First-principles data

one vanadium atom on an unsupported 1T-phase HfSe2 monolayer with one selenium vacancy on the upper side
functional: rev-vdW-DF2 on r²SCAN+rVV10 geometries
remark: not checked against measurements; may not be converged
E_b(top→bottom) through the sheet, referenced to the landing site: 1.25 eV
crossing barrier from the lower face to the upper face, with the landed adatom as initial state: 1.85 eV

one N atom on free-standing monolayer 1H-WS2 with one S vacancy in the upper face
functional: rev-vdW-DF2 on r²SCAN+rVV10 geometries
remark: r2SCAN+rVV10 missed the one such barrier measured; a lower path may be missing; the atom probably desorbs more easily than it passes; partly strain, at r2SCAN+rVV10's lattice constant
penetration barrier from the upper side, relative to the initially adsorbed state: 7.36 eV
below-to-above crossing barrier from the landing site: 2.17 eV

single Nb atom on freestanding monolayer 1H-MoTe2 with an O_Te substitutional defect in the upper face
functional: r²SCAN+rVV10
remark: not checked against measurements; the top is a crossing of two electronic states; a trap on the path costs more to leave; from below, a trap on the path costs more to leave; assumes that the spin changes freely
E_b(top→bottom) through the sheet, referenced to the landing site: 1.91 eV
crossing barrier from the lower face to the upper face, with the landed adatom as initial state: 0.51 eV

one cesium atom on an unsupported 1H-WSe2 monolayer with two neighbouring columns of selenium removed
functional: rev-vdW-DF2 on r²SCAN+rVV10 geometries
remark: not checked against measurements
cross-layer diffusion barrier starting at the landing site: 3.59 eV